Simulation summary

substitutional Sn on the Nb site at the 180° (11-20) domain wall of LiNbO₃ (R3c) (Y wall, defect charge -1 e, site (0, 0, 0) of the paraelectric rhombohedral parent cell, A_wall = 82 Å² per defect) was studied in LDA on r2SCAN+rVV10 geometries (remark: not checked against measurements), where its energy barrier for moving the defect-free domain wall over the same wall area equals 0.141 eV.
Within HSE06 on r2SCAN+rVV10 geometries, H-for-O substitution at the (010)-plane 180° ferroelectric domain wall in o-phase (Pca2_1) HfO₂ (4-coordinate O site, defect at (0.25, 0.25, 0.25) of the nonpolar prototype cell, charge state +1, one per 53 Å² of a Pbca-type wall that reverses the tetragonal pattern, keeps polar-layer registry and moves with O crossing the cation plane) (remark: not checked against measurements) is found to have an energy barrier for moving the defect-free domain wall over the same wall area of 0.930 eV.
Y in place of Hf paired with a vacancy of O at the head-to-tail 90° domain wall on (011) in polar orthorhombic (Pca21) HfO2 (a twin that exchanges b and c, by the operation (a,c,b), charge +1, defect at (0.5, 0, 0.5) and (0.25, -0.25, 0.75) of the non-polar parent's cell, 3-fold O site, one defect per 74 Å² of wall, wall moving with oxygen staying in its cation tetrahedron) was studied in r2SCAN+rVV10 (remark: not checked against measurements), where its energy barrier for moving the defect-free domain wall over the same wall area equals 0.069 eV.
Within LDA on r2SCAN+rVV10 geometries, Be dopant on the Al sublattice at the (10-10)-plane 180° domain wall in wurtzite AlN (zigzag inversion domain wall IDB*, defect charge -1, one defect in every 185 Å² of wall plane, wall held planar throughout its motion) (remark: not checked against measurements) is found to have an energy barrier for moving the defect-free domain wall over the same wall area of 5.791 eV.
O dopant on the N sublattice at the (21-30)-plane 180° domain wall in wurtzite GaN (IDB* inversion domain boundary, kinks every 2½ unit cells, wall step by motion of these kinks, defect charge +1, 1 defect per 87 Å² of wall) was studied in r2SCAN+rVV10 (remark: not checked against measurements), where its energy barrier for moving the defect-free domain wall over the same wall area equals 1.138 eV.
N-for-O substitution at the (010)-plane 180° ferroelectric domain wall in o-phase (Pca2_1) HfO₂ (with the tetragonal pattern reversed and the polar layers in register, which is locally Pbca, at +1% biaxial strain across the polar axis, charge -1, defect at (0.25, 0.25, 0.25) of the non-polar parent's cell, 4-fold O site, one defect per 53 Å² of wall, wall moving with oxygen crossing the cation plane) was studied in r2SCAN+rVV10 (remark: not checked against measurements), where its energy barrier for moving the defect-free domain wall over the same wall area equals 0.860 eV.
wurtzite AlN with Sc on an Al site and O on an N site, paired, at the 180° domain wall on (11-20) (armchair inversion DW, two-site defect carrying charge +1 at (0.333, 0.667, 0) and (0.333, 0.667, -0.5) in the high-symmetry nonpolar cell, 1 per 107 Å² of DW, motion in the flat-wall approximation) was studied in r2SCAN+rVV10 (remark: not checked against measurements), where its energy barrier for moving the defect-free domain wall over the same wall area equals 2.042 eV.
Sc substituting for Al paired with an N vacancy at the 180° domain wall on (21-30) in wurtzite AlN (IDB* domain wall, kink-to-kink distance 2½ cells, step carried by the kinks already present, charge +1, two-site defect at (0.333, 0.667, 0) and (0.333, 0.667, -0.5) of the nonpolar parent unit cell, planar defect density of 1 per 82 Å² of wall) was studied in r2SCAN on r2SCAN+rVV10 geometries (remark: not checked against measurements), where its energy barrier for moving the defect-free domain wall over the same wall area equals 1.027 eV.
Within r2SCAN+rVV10, Ta-for-Hf substitution at the (100)-plane 180° ferroelectric domain wall in o-phase (Pca2_1) Hf₀.₅Zr₀.₅O₂ (with the tetragonal pattern reversed and the polar layers in register, cations ordered in planes that alternate along c, charge +1, defect at (0, 0, 0) of the non-polar parent's cell, one defect per 51 Å² of wall, wall moving with oxygen crossing the cation plane) (remark: not checked against measurements) is found to have an energy barrier for moving the defect-free domain wall over the same wall area of 0.112 eV.
Within LDA on r2SCAN+rVV10 geometries, La in place of Hf paired with a vacancy of O at the 180° domain wall on (100) in polar orthorhombic (Pca21) Hf0.5Zr0.5O2 (with the tetragonal pattern kept and the polar layers in register, cations ordered in planes that alternate along c, charge +1, defect at (0, 0, 0) and (0.25, -0.25, -0.25) of the non-polar parent's cell, 3-fold O site, one defect per 51 Å² of wall, wall moving with oxygen staying in its cation tetrahedron) (remark: not checked against measurements; depends on the cell's width) is found to have an energy barrier for moving the defect-free domain wall over the same wall area of 0.293 eV.
Within PBEsol on r2SCAN+rVV10 geometries, Al-for-Hf substitution at the (010)-plane 180° ferroelectric domain wall in o-phase (Pca2_1) HfO₂ (defect of charge -1 at (0, 0, 0) in paraelectric parent coordinates, one per 53 Å² of Pbca-like wall, tetragonal pattern inverted, polar layers unshifted, oxygen traversing the cation plane as the wall advances) (remark: not checked against measurements) is found to have an energy barrier for moving the defect-free domain wall over the same wall area of 0.806 eV.
a proton sitting on O at the 180° domain wall parallel to (100) in the polar orthorhombic Pca2₁ phase of Hf₀.₅Zr₀.₅O₂ (for a defect in the +1 charge state on the 3-fold oxygen site at (0.25, 0.75, 0.25) of the nonpolar parent cell, one per 51 Å² of wall, cation layers alternating along c, tetragonal distortion unreversed, polar layers in registry, wall advancing without O leaving its cation tetrahedron) was studied in PBEsol on r2SCAN+rVV10 geometries (remark: not checked against measurements; depends on the cell's width), where its energy barrier for moving the defect-free domain wall over the same wall area equals 0.294 eV.
Within HSE06 on r2SCAN+rVV10 geometries, Sc in place of Hf at the 180° domain wall on (100) in polar orthorhombic (Pca21) HfO2 (with the tetragonal pattern kept and the polar layers in register, charge -1, defect at (0, 0, 0) of the non-polar parent's cell, one defect per 51 Å² of wall, wall moving with oxygen staying in its cation tetrahedron) (remark: not checked against measurements; depends on the cell's width) is found to have an energy barrier for moving the defect-free domain wall over the same wall area of 0.337 eV.
Within PBEsol on r2SCAN+rVV10 geometries, Mg in place of Ga at the 180° domain wall on (10-10) in wurtzite GaN (the zigzag inversion boundary IDB*, charge -1, one defect per 197 Å² of wall, wall moving held flat) (remark: not checked against measurements) is found to have an energy barrier for moving the defect-free domain wall over the same wall area of 6.432 eV.
Within PBEsol on r2SCAN+rVV10 geometries, substitutional Y on the Zr site with a paired O vacancy at the 180° domain boundary on the (010) plane in polar Pca2₁ ZrO₂ (same tetragonal distortion in both domains, no polar-layer offset, q = +1, complex at nonpolar parent coordinates (0, 0, 0) and (0.25, -0.25, 0.25), 3-coordinate O site, 54 Å² of DW per complex, DW motion without O leaving its cation tetrahedron) (remark: not checked against measurements) is found to have an energy barrier for moving the defect-free domain wall over the same wall area of 0.098 eV.
N-for-O substitution at the (010)-plane 180° ferroelectric domain wall in o-phase (Pca2_1) ZrO₂ (4-coordinate O site, defect at (0.25, 0.25, 0.25) of the nonpolar prototype cell, charge state -1, one per 54 Å² of a Pbca-type wall that reverses the tetragonal pattern, keeps polar-layer registry and moves with O crossing the cation plane) was studied in r2SCAN on r2SCAN+rVV10 geometries (remark: not checked against measurements), where its energy barrier for moving the defect-free domain wall over the same wall area equals 0.688 eV.